Calculations on an O atom (bonded to 3 In; 3.89 Å from the defect) at interstitial H (charge -1; as a hydroxyl; nearest metals In at 2.6 Å, In at 2.6 Å, Ga at 2.7 Å, Ga at 2.8 Å and In at 2.8 Å) in low-density amorphous InGaZnO<sub>4</sub> (5.24 g/cm³) with DFT-r2SCAN (remark: not checked against measurements; a learned potential made the glass; metals trap two of the electrons, and in HSE06 such forms are almost never as stable as charge +1; without the cell's charged background, about 0.2 eV higher per unit of positive charge; with the core hole its sign may differ) yield an initial-state O 1s binding-energy shift (relative to its element's mean in the defect-free film) of -0.43 eV and an initial-state O 1s binding-energy shift (relative to the same atom without the defect) of -0.10 eV.